Simulation summary

We ran HSEsol on the L1₂-ordered AgPt3 (3 1 1) surface (4.8 Å film) and found that its theoretical VBM–CBM gap is 0.0 eV.

We ran GGA-PBEsol on the (1 1 0) surface plane of vanadium ruthenium silicide VRu3Si2 [P4/mmm, tetragonal] (4.1 Å film) and found that its theoretical VBM–CBM gap is 0.0 eV.

We ran r2SCAN meta-GGA on Cl5Cs2HfI [I4mm, tetragonal] and found that its theoretical VBM–CBM gap is 3.5 eV.

When Y4MnRe5Ni2Si8 [I-42m] is calculated with GGA-PBEsol, the theoretical VBM–CBM gap is 0.0 eV.

When the chromium tantalum carbide CrTaC2 [P4/mmm, tetragonal] is calculated with r2SCAN meta-GGA, the theoretical VBM–CBM gap is 0.0 eV.

We ran GGA-PBEsol on ordered In0.75Al0.25Sb0.75As0.25 [Pm, monoclinic] (remark: doubtful: the gap is so narrow that the bands may be crossed or inverted) and found that its theoretical VBM–CBM gap is 0.0 eV.

We ran HSE06 hybrid DFT on the ordered Hf0.5Zr0.5Ge (0 1 0) surface [Pmc21, orthorhombic] (10.7 Å film) and found that its theoretical VBM–CBM gap is 0.0 eV.

When the (100) surface of Mg4MnSTe4 [I-4] (19.7 Å film) is calculated with HSE06 hybrid DFT, the theoretical VBM–CBM gap is 1.8 eV.

We ran HSE06 hybrid DFT on the (11-20) surface plane of rubidium sodium iridium bromide Rb2NaIrBr6 [P-3m1, trigonal] (11.0 Å film) and found that its theoretical VBM–CBM gap is 3.0 eV.

We ran HSE06 hybrid DFT on Fe3Pt2Ni5 [P4/mmm] and found that its theoretical VBM–CBM gap is 0.0 eV.

We ran HSE06 hybrid DFT on the intermetallic PdNi2Sn4 (0 0 1) surface [C2/m, monoclinic] (15.2 Å film) and found that its theoretical VBM–CBM gap is 0.0 eV.

As measured, bulk AsFeSe (arsenopyrite type, P21/c) has a band gap of 0.6 eV (ceramic, thermal gap, from data at 600-900 K, resistivity versus temperature). When the arsenopyrite-type AsFeSe (0 1 0) surface (8.7 Å film) is calculated with EV93, the theoretical VBM–CBM gap is 0.0 eV.

We ran r2SCAN meta-GGA on a (110)-oriented film of mercury antimonide HgSb2 (about 10 Å thick, with As for the outermost Sb) and found that its theoretical VBM–CBM gap is 0.0 eV.

When the (10-10) surface of MgAl2B6 [P6/mmm] (18.2 Å film) is calculated with HSE06 hybrid DFT, the theoretical VBM–CBM gap is 0.0 eV.

We ran HSEsol on the intermetallic La2Sc3 (11-20) surface [R-3m, rhombohedral] (3.4 Å film) and found that its theoretical VBM–CBM gap is 0.0 eV.

We ran HSEsol on the intermetallic CaYIr2Ga (1 0 0) surface [Imm2, orthorhombic] (10.1 Å film) and found that its theoretical VBM–CBM gap is 0.0 eV.

We ran WC on the intermetallic PtCuGa4 (1 0 1) surface [P4/mmm, tetragonal] (6.7 Å film) and found that its theoretical VBM–CBM gap is 0.0 eV.

We ran MS1 on ordered HgS0.75Se0.25 [Pmn21, orthorhombic] and found that its theoretical VBM–CBM gap is 0.0 eV.

When Ag2GeHgS4 [I-4, tetragonal] is calculated with GW (G₀W₀@r²SCAN), the theoretical VBM–CBM gap is 1.4 eV.

When Al8AsIn2N8Sb [P-4, tetragonal] is calculated with DFT-LDA, the theoretical VBM–CBM gap is 1.2 eV.

We ran OFR2 on the intermetallic AgCu2Al2 (1 0 0) surface [P4/mbm, tetragonal] (10.7 Å film) and found that its theoretical VBM–CBM gap is 0.0 eV.

We ran HSE06 hybrid DFT on MgFeAlO4 [Imma] (remark: not the ground state) and found that its theoretical VBM–CBM gap is 4.0 eV.

We ran MS-PBEl on ordered OsSbTe0.25S0.75 [P1, triclinic] and found that its theoretical VBM–CBM gap is 1.0 eV.

When the intermetallic NbVMo3 (0 1 0) surface [Cmcm, orthorhombic] (15.6 Å film) is calculated with HSE06 hybrid DFT, the theoretical VBM–CBM gap is 0.0 eV.

When intermetallic Sr2Au [Pnnm, orthorhombic] is calculated with BLYP, the theoretical VBM–CBM gap is 0.0 eV.

When the (1 0 0) surface plane of rubidium calcium chloride RbCaCl3 [P4/mbm, tetragonal] (3.7 Å film) is calculated with mTASK (remark: doubtful: the result may have an error that comes from the set-up or the analysis), the theoretical VBM–CBM gap is 7.0 eV.

When ordered Mg0.25Hg0.75S0.5Te0.5 [Cm, monoclinic] is calculated with HSE06 hybrid DFT (remark: doubtful: the k-mesh, or the interpolation on it, may be too coarse), the theoretical VBM–CBM gap is 0.2 eV.

When Au2C3Se3 [P-1, triclinic] is calculated with r2SCAN meta-GGA, the theoretical VBM–CBM gap is 0.0 eV.

We ran HSE06 hybrid DFT on the (1 1 0) surface plane of cesium potassium chromium bromide Cs2KCrBr6 [Fm-3m, cubic] (15.7 Å film) and found that its theoretical VBM–CBM gap is 2.7 eV.

When the (100) surface of Cr4Ga [I4/m] (9.5 Å film) is calculated with GGA-PBEsol (remark: doubtful), the theoretical VBM–CBM gap is 0.0 eV.

When the (1 0 0) surface plane of tungsten titanium carbide WTi3C4 [I4/mmm, tetragonal] (10.7 Å film) is calculated with HSE06 hybrid DFT, the theoretical VBM–CBM gap is 0.0 eV.

We ran HSE06 hybrid DFT on the gold tin antimonide AuSnSb [P213, cubic] and found that its theoretical VBM–CBM gap is 0.0 eV.